Calculated properties

Calculations on LaFBr2 (P63/mmc) (uniaxial strain ε = +1.5% along [11-20]) with DSH (remark: doubtful: the result may owe much to the strain of another method's geometry) yield a calculated minimum vertical band gap of 6.475 eV.
With TASK, we obtain for SnFeCd (P4/nmm) an electronic density of states near the Fermi level (within about 0.4 eV) of 0.500 states/eV per atom and a largest atomic spin magnetic moment of 3.117 Bohr magnetons.
Calculations on TaWIr6 (P-6m2) with hybrid DFT (HSE06) yield a heat of formation of -0.64 eV atom⁻¹.
With DFT (r2SCAN), we obtain for In3PAsSb (P3m1) an elastic constant C44 of 23.60 GPa, a νH of 0.294, a calculated Vickers hardness (empirical relation) of 3.923 GPa, a polycrystalline longitudinal elastic wave velocity vl of 4.089 km s⁻¹, a vt (polycrystal) of 2.208 km s⁻¹ and a Debye temperature from elastic constants of 236.9 K.
Calculations on YScGe2O7 (C2) (-2.4% biaxial strain in the (001) plane, other dimensions held) with hybrid DFT (HSE06) yield a softest optical mode frequency at q = 0 (negative if unstable) of 63.59 cm⁻¹.
Calculations on VPtAl2 (P4/mmm) with DFT-LDA yield a heat of formation of -0.62 eV atom⁻¹.
With BEEF-vdW, we obtain for NbSiC2 (P63mc) an average volume per atom of 12.4 Å3/atom.
With r²SCAN+rVV10, we obtain for CdGeI4 (P2/m) an average volume per atom of 35.9 Å3/atom.
Calculations on Ta2W3Mo2 (R-3m) with PBEsol+DMFT yield a maximum dynamically screened moment of a d shell in the paramagnetic state of 0.000 Bohr magnetons, a maximum short-time (τ = 0) d-shell moment of 1.711 Bohr magnetons and an effective mass enhancement of 1.022.
With DFT (r2SCAN), we obtain for CuCrTe4 (P2/m) (+1.5% equibiaxial strain in (100)) an average volume per atom of 27.6 Å3/atom.
With AK13, we obtain for Zn2SrO3 (Immm) an effective mass of electrons of 0.37 m_e.
Calculations on MoV3Si2 (Cmmm) with r²SCAN+SOC yield an electronic density of states near the Fermi level (within about 0.2 eV) of 0.778 states/eV per atom.